Simulation summary

CaSi₂O₅ (space group Pbam); DD-RSH-CAM; calculated bandgap 9.13 eV
scandium hafnium antimonide ScHf₂Sb (space group P4₂/mmc); DFT (r2SCAN); bulk resistivity at room temperature 77.3 μΩ·cm
magnesium zirconium oxide MgZr₂O₅ (space group Cmcm), (001) facet; DFT (r2SCAN); surface energy σ 1.12 J m-2
RbAlF₄ (rubidium tetrafluoroaluminate) (space group Pmmn), temperature: 300, mass of: Rb, mass: 204.4; Boltzmann equation in r2SCAN, with Rb's mass set to 204.4; directionally averaged κL at 300 K from the r2SCAN phonon BTE with one element's mass altered 2.77 W/mK; largest eigenvalue of κ_lat (r2SCAN, phonon BTE, T = 300 K, one element's mass altered) 3.78 W/mK; r2SCAN BTE phonon thermal conductivity κph in the direction of poorest heat conduction at 300 K, with one element assigned a different mass 0.84 W/mK; κ_lat anisotropy ratio (max/min) at 300 K from the r2SCAN phonon BTE with mass substitution on a single element 4.51; r2SCAN BTE isotope-pure κph at T = 300 K, averaged over directions, with one element assigned a different mass 2.77 W/mK; mean phonon Γ/ω at 300 K (r2SCAN BTE, atomic mass of one species altered) 4.28 %
Sr2PtZn3 (space group Fmmm), (111) surface; DFT (r2SCAN); workfunction 3.05 eV
Li₂SeO₄ (lithium selenate) (space group P2₁/c); r2SCAN+rVV10; formation energy -1.42 eV per atom; vs experiment: Li2SeO4 (R-3): formation enthalpy = -1127.7 kJ/mol (single crystal, 298.15 K, solution calorimetry)
Ba3Ge2N2 (space group P21/m); r2SCAN+rVV10, from the Fermi surface; average plasma frequency ωp 1.97 eV
Mn₂CrSbO₆ (space group R3), temperature: 300; r2SCAN+U; four-phonon contribution to the total scattering rate of heat-carrying phonons at 300 K (BTE, r2SCAN+U) 7.7 %; Λ50 (r2SCAN+U phonon BTE, 300 K) 71.4 nm; enhancement of lattice thermal conductivity by isotopic purification at 300 K (r2SCAN+U) 0.17 %
lanthanum bismuth oxide La₂Bi₄O₉ (space group C2); r2SCANh; magnetization M 0.00 μB/atom
Rb₆Si₁₀O₂₃ (space group Amm2); r2SCANh, of the electrons alone, at long wavelengths; n_max − n_min 0.006; refractive index 1.527
copper zinc gallium sulfide CuZn₂GaS₄ (space group I4̄2m); Boltzmann equation in r2SCAN; proportion of κL due to wave-like phonon tunnelling at 300 K (Boltzmann equation, r2SCAN) 1.34 %; anisotropy factor κ_lat(max)/κ_lat(min) at T = 300 K from the BTE with the r2SCAN meta-GGA 1.06; smallest principal value of the lattice thermal conductivity tensor at 300 K from the Boltzmann transport equation with r²SCAN 15.87 W/mK; r2SCAN BTE mode-averaged phonon linewidth normalized by frequency at 300 K 2.29 %; r²SCAN-calculated mean κph at 300 K 16.18 W/mK
La₂Ti₂O₇ (lanthanum dititanate) (space group Cmc2₁); DFT (r2SCAN); ρ 5.78 g/cm^3; formation energy with respect to competing phases 7 meV atom⁻¹; cohesive energy per atom 7.01 eV per atom; vs experiment: La2Ti2O7 (P21): density = 5.6 g/cm³